DFT results

When 1T-SnSe2 (P-3m1) is calculated with PBE+D3 (remark: doubtful: it includes the strain energy of another functional's geometry), the ΔEf is -0.3 eV atom⁻¹. When it is measured, the formation enthalpy is -124.7 kJ/mol (298 K).
We ran PBE on aluminum orthophosphate (P21) and found that its ΔEf is -2.6 eV atom⁻¹. Experimentally, AlPO4 (α, berlinite) has a formation enthalpy of -1733.8 kJ/mol (298.15 K).
We ran PBE on OsNi3B4 (Pm) and found that its ΔEf is -0.2 eV atom⁻¹.
We ran r2SCAN on Al6NiPt3 (P3m1) and found that its ΔEf is -1.0 eV atom⁻¹.